Formula	Space group	Case	Theory	Remark	Result
Ag₂SnTe₃	Cc	-	DFT-PBEsol	-	calculated E_gap (HOMO-LUMO) 0.049 eV
Ge₈SSe₆Te	P1	P-on-Se substitution (P_Se) (site 3 of 6), 1 in 12	DFT-PBEsol	-	calculated E_gap (HOMO-LUMO) 0.000 eV
ordered Hg₀.₈₇₅Zn₀.₁₂₅Te	Amm2	neutral native Te interstitial (Teᵢ), 32-atom cell	hybrid DFT (HSE06)	doubtful: the cell, or its vacuum, may be too small for this result	calculated E_gap (HOMO-LUMO) 0.000 eV
SbTe	P-3m1	-	HSE06+D3(BJ)	-	calculated E_gap (HOMO-LUMO) 0.051 eV
SnGe2SiSe8	P2	Cl substituting for Se (next to 1 Si and 1 Sn), 1 in 16	DFT (LDA)	-	calculated E_gap (HOMO-LUMO) 0.119 eV
GdNbO₄	C2/c	Re-on-Nb substitution (Re_Nb), 25% Re	hybrid DFT (HSE06)	-	calculated E_gap (HOMO-LUMO) 2.272 eV; cell spin magnetic moment 30 Bohr magnetons; largest on-site spin moment 6.952 Bohr magnetons
wolframite-type ScNbO4	P2/c	Er substituting for Sc, 1 in 4	hybrid DFT (HSE06)	-	calculated E_gap (HOMO-LUMO) 5.144 eV; cell spin magnetic moment 3 Bohr magnetons; largest on-site spin moment 2.955 Bohr magnetons
Zn₂TiO₄	P4₃22	Ag-on-Zn substitution (Ag_Zn) (6-fold site), 1 in 8	r²SCAN+D3(BJ)	-	calculated E_gap (HOMO-LUMO) 0.157 eV
Mg₂SiO₄	Fd3̄m	As-on-O substitution (As_O), 1 in 16	hybrid DFT (HSE06)	-	calculated E_gap (HOMO-LUMO) 0.000 eV; cell spin magnetic moment 1 Bohr magnetons; largest on-site spin moment 0.414 Bohr magnetons
SrRu2O6	P-31m	C substituting for O, 16.7% C	hybrid DFT (HSE06)	doubtful: the cells may be in different spin or electronic states, so their differences needn't come from the stated change	calculated E_gap (HOMO-LUMO) 0.421 eV
cinnabar-type HgSe	-	Si-on-Hg substitution (Si_Hg), 1 in 12	DFT (r2SCAN)	-	calculated E_gap (HOMO-LUMO) 0.149 eV
ordered Si₀.₅Ge₀.₅	P6₃mc	neutral Si-site vacancy (V_Si) (site 2 of 3), 36-atom cell	revM06	doubtful: the moment doesn't fit the electron count, so bands are partly filled on this k-mesh	calculated E_gap (HOMO-LUMO) 0.000 eV; cell spin magnetic moment 1 Bohr magnetons; largest on-site spin moment 0.190 Bohr magnetons
HfZr3Se8	R-3m	neutral Li interstitial, 24-atom cell	SOGGA	-	calculated E_gap (HOMO-LUMO) 0.000 eV
In₆NP₂As₃	P1	-	r²SCAN+D3(BJ)	-	calculated E_gap (HOMO-LUMO) 0.000 eV
AgHg₂BSe₄	I4̄	Bi-on-Hg substitution (Bi_Hg) (site 1 of 2), 1 in 8	DFT (LDA)	-	calculated E_gap (HOMO-LUMO) 0.000 eV
LaBiAl₂O₆	Imm2	P-on-O substitution (P_O) (site 2 of 3), 4.17% P	r²SCAN+D3(BJ)	doubtful	calculated E_gap (HOMO-LUMO) 0.368 eV
BaSrCu	P1	Zn substituting for Cu (site 2 of 2), 1 in 12	DFT (r2SCAN)	-	calculated E_gap (HOMO-LUMO) 0.000 eV
In₃Ga₃P₂As₄	P3m1	Hg-on-In substitution (Hg_In) (next to 4 P), 1 in 9	DFT-PBEsol	-	calculated E_gap (HOMO-LUMO) 0.000 eV
GeS₂	P4₂/nmc	Cr-on-Ge substitution (Cr_Ge), 1 in 8	DFT (LDA)	doubtful: the moment doesn't fit the electron count, so bands are partly filled on this k-mesh	calculated E_gap (HOMO-LUMO) 0.000 eV
CdO	R3m	N-on-O substitution (N_O) (site 1 of 3), 1 in 12	r²SCAN+D3(BJ)	-	calculated E_gap (HOMO-LUMO) 0.000 eV
Sc₆WSb₂	P31m	-	DFT (r2SCAN)	-	calculated E_gap (HOMO-LUMO) 0.000 eV
chalcopyrite CdSiAs₂	-	Rh-on-Cd substitution (Rh_Cd), 1 in 8	hybrid DFT (HSE06)	-	calculated E_gap (HOMO-LUMO) 0.000 eV
In4N3P	Pm	-	PBEsol+D3(BJ)	-	calculated E_gap (HOMO-LUMO) 0.000 eV
stannite Cu₂HgSnTe₄	-	Cr-on-Hg substitution (Cr_Hg), 1 in 4	hybrid DFT (HSE06)	-	calculated E_gap (HOMO-LUMO) 0.000 eV; cell spin magnetic moment 4 Bohr magnetons; largest on-site spin moment 4.040 Bohr magnetons